r2SCAN+rVV10 gives C6H16AuBF4N4 in C2/c, #15 an electrons per atom (filled shells, B 2p) of 0.8, a band centre from the valence band top (filled shells, B 2p) of -7.90 eV, an electrons per atom (filled shells, C 2p) of 2.9, a band centre from the valence band top (filled shells, C 2p) of -5.89 eV, an electrons per atom (filled shells, F 2p) of 5.6 and a band centre from the valence band top (filled shells, F 2p) of -5.65 eV.
r2SCAN+rVV10 gives K4Au2BiSb in Amm2, #38 an electrons per atom (filled shells, Bi 6p) of 4.3, a band centre from the valence band top (filled shells, Bi 6p) of -1.30 eV, an electrons per atom (filled shells, Sb 5s) of 1.7, a band centre from the valence band top (filled shells, Sb 5s) of -8.54 eV, an electrons per atom (filled shells, Sb 5p) of 4.4 and a band centre from the valence band top (filled shells, Sb 5p) of -1.44 eV.
r2SCAN+rVV10 gives CsK2As in Fm-3m an electrons per atom (filled shells, As 4p) of 4.8 and a band centre from the valence band top (filled shells, As 4p) of -0.39 eV.
DFT (r2SCAN) predicts that PtGeBi in P213, #198 has an electrons per atom (filled shells, Pt 5d) of 9.0, a band centre from the Fermi level (filled shells, Pt 5d) of -3.71 eV, an electrons per atom (filled shells, Ge 4s) of 1.6, a band centre from the Fermi level (filled shells, Ge 4s) of -8.37 eV, an electrons per atom (filled shells, Ge 4p) of 2.6 and a band centre from the Fermi level (filled shells, Ge 4p) of -3.31 eV.
r2SCAN+U gives InGa2MoO6 in C2/c, #15 an electrons per atom (filled shells, In 5s) of 0.5, a band centre from the valence band top (filled shells, In 5s) of -6.39 eV, an electrons per atom (filled shells, In 5p) of 0.7, a band centre from the valence band top (filled shells, In 5p) of -4.84 eV, an electrons per atom (filled shells, Ga 4s) of 0.5 and a band centre from the valence band top (filled shells, Ga 4s) of -7.08 eV.
r2SCAN+rVV10 gives RbYZnSe3 in Cmcm, #63 an electrons per atom (filled shells, Rb 4p) of 6.0, a band centre from the valence band top (filled shells, Rb 4p) of -10.40 eV, an electrons per atom (filled shells, Y 4d) of 1.8, an electrons per atom (filled shells, Zn 3d) of 10, a band centre from the valence band top (filled shells, Zn 3d) of -6.42 eV and an electrons per atom (filled shells, Se 4p) of 5.0.
DFT (r2SCAN) predicts that V5Ru6Ga in Cmmm has an electrons per atom (filled shells, V 3d) of 3.7, a band centre from the Fermi level (filled shells, V 3d) of -2.78 eV, an electrons per atom (filled shells, Ru 4d) of 7.3, a band centre from the Fermi level (filled shells, Ru 4d) of -3.44 eV, an electrons per atom (filled shells, Ga 4s) of 1.1 and a band centre from the Fermi level (filled shells, Ga 4s) of -8.04 eV.
r2SCAN+rVV10 gives Am(H2SO4)2(HSO4)2 in P-1, #2 an electrons per atom (filled shells, S 3p) of 0.9, a band centre from the valence band top (filled shells, S 3p) of -10.69 eV, an electrons per atom (filled shells, O 2p) of 4.3 and a band centre from the valence band top (filled shells, O 2p) of -7.69 eV.
r2SCAN+rVV10 gives Tm5Sb3 in P63/mcm, #193 an electrons per atom (filled shells, Tm 5d) of 2.2, a band centre from the Fermi level (filled shells, Tm 5d) of -2.20 eV, an electrons per atom (filled shells, Sb 5s) of 1.4, a band centre from the Fermi level (filled shells, Sb 5s) of -10.22 eV, an electrons per atom (filled shells, Sb 5p) of 3.7 and a band centre from the Fermi level (filled shells, Sb 5p) of -3.49 eV.
r2SCAN+rVV10 predicts that C5H4AgF3N2O3S in C2/c has an electrons per atom (filled shells, N 2p) of 3.0, a band centre from the valence band top (filled shells, N 2p) of -5.33 eV, an electrons per atom (filled shells, H 1s) of 0.6, a band centre from the valence band top (filled shells, H 1s) of -6.82 eV, an electrons per atom (filled shells, S 3p) of 1.4 and a band centre from the valence band top (filled shells, S 3p) of -7.34 eV.
DFT (r2SCAN) predicts that Eu5Ru2O12 in C2/m, #12 has an electrons per atom (filled shells, O 2p) of 4.8 and a band centre from the valence band top (filled shells, O 2p) of -2.88 eV.
r2SCAN+rVV10 predicts that C2H4Li2N2O6S in P21/c, #14 has an electrons per atom (filled shells, H 1s) of 0.4, a band centre from the valence band top (filled shells, H 1s) of -6.76 eV, an electrons per atom (filled shells, S 3p) of 1.5 and a band centre from the valence band top (filled shells, S 3p) of -7.19 eV.
DFT (r2SCAN) predicts that Y2MgZn6 in P-3m1, #164 has an electrons per atom (filled shells, Y 4d) of 2.7, a band centre from the Fermi level (filled shells, Y 4d) of -1.80 eV, an electrons per atom (filled shells, Zn 3d) of 10 and a band centre from the Fermi level (filled shells, Zn 3d) of -7.44 eV.
DFT (r2SCAN) gives La3Zn2Al in P-3m1, #164 an electrons per atom (filled shells, La 5d) of 2.5, a band centre from the Fermi level (filled shells, La 5d) of -1.63 eV, an electrons per atom (filled shells, La 4f) of 0.1, a band centre from the Fermi level (filled shells, La 4f) of -0.94 eV, an electrons per atom (filled shells, Zn 3d) of 9.9 and a band centre from the Fermi level (filled shells, Zn 3d) of -7.19 eV.
r2SCAN+rVV10 gives Tl3BiBr6 in P21/c, #14 an electrons per atom (filled shells, Tl 6s) of 2.0, a band centre from the valence band top (filled shells, Tl 6s) of -3.80 eV, an electrons per atom (filled shells, Tl 6p) of 0.8, an electrons per atom (filled shells, Bi 6s) of 2.0, a band centre from the valence band top (filled shells, Bi 6s) of -9.91 eV and an electrons per atom (filled shells, Bi 6p) of 2.0.
r2SCAN+rVV10 gives Ag5AuTe4 in C2/m, #12 an electrons per atom (filled shells, Te 5p) of 4.5 and a band centre from the Fermi level (filled shells, Te 5p) of -2.84 eV.